Calculated properties

Li2Cu2F5 (space group P21/m) by r2SCAN => formation energy from the elements -2.25 eV atom⁻¹
monoclinic SmO2H2Br (space group P21/m) by r²SCAN+rVV10 => formation energy from the elements -2.23 eV atom⁻¹
monoclinic Ca-Ni-Sn compound Ca2NiSn2 (space group C2/m) by r2SCAN => formation energy from the elements -0.60 eV atom⁻¹
orthorhombic Y-Mg-Co compound Y2Mg3Co2 (space group Cmmm) by r2SCAN => formation energy from the elements -0.09 eV atom⁻¹
hexagonal Mg-Ni-Ga compound MgNi3Ga2 (space group P63/mmc) by r2SCAN => formation energy from the elements -0.36 eV atom⁻¹
SrCa3Ni (space group Pmn21) by r²SCAN+rVV10 => formation energy from the elements 0.02 eV atom⁻¹
trigonal indium hafnium tantalum oxide InHfTaO6 (space group P-31c) by r2SCAN => formation energy from the elements -2.92 eV atom⁻¹
orthorhombic La-Ni-Ga compound La2Ni2Ga (space group Cmmm) by r2SCAN => formation energy from the elements -0.43 eV atom⁻¹
monoclinic Sc4CN (space group P2/m) by r2SCAN => formation energy from the elements -0.99 eV atom⁻¹
PrBO3 (space group Pnma) by r2SCAN => formation energy from the elements -3.28 eV atom⁻¹
tetragonal Nb-Mo-Ru compound Nb4MoRu (space group P4/mmm) by r2SCAN => formation energy from the elements -0.20 eV atom⁻¹
Mg3Ga2Sn2 (space group C2/m) by r2SCAN => formation energy from the elements -0.09 eV atom⁻¹